DFT results

scalar-relativistic r²SCAN run on Ca–Co pair (neutral atoms, isolated), in the lowest electronic state located finished: energy of the next electron configuration found above the lowest (1.8 Å apart) = 0.61 eV, energy of the next electron configuration found above the lowest (2 Å apart) = 0.87 eV
r2SCAN run on InAs:Sn (F-43m, [Sn] = 1.1×10²¹ cm⁻³, 6.25% of the In sublattice), neutral dopants in a periodic supercell, lattice constants fixed at the undoped r2SCAN+rVV10 values, without SOC (remark: not checked against measurements) finished: band velocity relative to the undoped band's (corrected for the array's band folding, at the Fermi surface) = 0.96, spectral weight kept by the unfolded band (at the Fermi surface) = 72 %, share of the band on Sn (at the Fermi surface) = 12 %, share of the band on the replaced atom before doping (at the Fermi surface) = 3.4 %
r²SCAN+rVV10 run on β-Si3N4(0001) with 6.0 NH2 and 6.0 NH per nm², band of the bend of NH bonded to two Si (mixed with the antisymmetric Si-N stretch of NH bonded to two Si; one mode per cell) at the reacting site after the step N-H* + Hf(NEtMe)4 → N-Hf(NEtMe)3* + HNEtMe, 1.5 nm² cell (remark: not checked against measurements; the product may have lower forms) finished: infrared intensity (per cell, field normal to the surface) = 20 km/mol
r²SCAN+rVV10//rev-vdW-DF2 run on the reaction Ru(chd)* → Ru* + chd* on Ru/Si-terminated CsCl-type RuSi(110), chd: 1,3-cyclohexadiene (remark: the same calculation in rev-vdW-DF2 missed its lab check; only an estimate, as no saddle converged) finished: activation barrier from the adsorbed reactant = 2.05 eV
detailed balance with unit sticking on r²SCAN+rVV10//rev-vdW-DF2 run on HF adsorbed on the Al-terminated Al3Ti(110) surface (remark: the same calculation in rev-vdW-DF2 missed its lab check on binding energies) finished: log10 of the desorption rate constant in s⁻¹ (200 °C) = 10.8, log10 of the desorption rate constant in s⁻¹ (300 °C) = 11.1, log10 of the desorption rate constant in s⁻¹ (400 °C) = 11.4
r2SCAN run on In-Ga-Zn oxide (amorphous, 1:1:4 metal atomic ratio), O atom (bonded to 1 In and 2 Zn; to 1 In and 3 Zn without the defect; 3.51 Å from the defect) at interstitial H (charge +1; as a hydroxyl; nearest metals Zn at 2.5 Å, In at 2.6 Å, Ga at 2.7 Å, In at 2.8 Å and Zn at 2.9 Å) (remark: such values missed their lab check; a learned potential made the glass) finished: quadrupole coupling C_Q of ¹⁷O = 3.43 MHz, field-gradient asymmetry η = 0.36
r²SCAN-D4//ωB97X-D3(BJ) run on the gas-phase dissociative electron attachment e⁻ + HfCpMe3 → HfMe3⁻ + Cp (remark: not checked against measurements) finished: thermochemical threshold energy at 0 K = 4.13 eV
transition-state theory on r²SCAN+rVV10 run on clean Cu(111), reaction Hf(NO3)4 → HfN4O12* (with its ring open) at a full inhibitor layer of acetic acid (bound by AcOH → C2H3O2* + ½ H2; 6.7 per nm²), 1.48 nm² periodic slab, gas held at 10 Pa (remark: not checked against measurements; an unconfirmed saddle; the inhibitors move aside, over an unknown barrier; with estimated vibrations) finished: Arrhenius activation energy of the reaction from the adsorbed state (250 °C) = 0.65 eV, log10 of the prefactor of the reaction from the adsorbed state in s⁻¹ (250 °C) = 13.0, log10 of the rate constant of the reaction from the adsorbed state in s⁻¹ (250 °C) = 6.7, log10 of the reverse rate constant in s⁻¹ (250 °C) = 0.5, log10 of the forward rate per site in s⁻¹, ignoring the reverse reaction (250 °C) = -1.9
HSE06 run on corundum (Al2O3), carbon interstitial, charge +1, spin 1/2, about C1 symmetry, nucleus: O with 4 Al at 1.86 to 2.00 Å, 2.4 Å from the atom with the most spin (remark: this charge is never the stable one) finished: net p spin on the atom (in its PAW sphere) = 0.035 electrons
ωB97X-D3(BJ) run on gaseous PBr3⁻, doublet, anion of: phosphorus tribromide finished: harmonic wavenumber (mode 1 of 6 in ascending order) = 42 cm-1, harmonic wavenumber (mode 2 of 6 in ascending order) = 98 cm-1, harmonic wavenumber (mode 3 of 6 in ascending order) = 103 cm-1, harmonic wavenumber (mode 4 of 6 in ascending order) = 175 cm-1, harmonic wavenumber (mode 5 of 6 in ascending order) = 199 cm-1, harmonic wavenumber (mode 6 of 6 in ascending order) = 407 cm-1
RPBE//rev-vdW-DF2 run on step SiI2N(C(CH3)(NCH(CH3)2))(CH(CH3)2)(ad) → MeC(NiPr)2(ad) + SiI2(ad) at the Ni-terminated (100) face of δ-phase Ni2Si (axis convention b < a < c), iPr-amd: N,N'-diisopropylacetamidinate finished: activation barrier from the adsorbed reactant = 0.43 eV
LDA on r²SCAN+rVV10 geometries run on substrate-free Hf0.5Zr0.5O2 film with a thickness of 8 cation layers, cut parallel to the (011) plane of the polar Pca21 crystal, polar axis c, Hf and Zr in alternate planes, with 1 × (O replaced by N on the positive face and O replaced by F on the negative face) per 37 Å² cell (remark: not checked against measurements; rough, as the bare film leaves this phase) finished: energy change from the bare film (per pair of charges put on the faces, taking up HF and NH3 and giving off H2O, negative if favorable) = 1.693 eV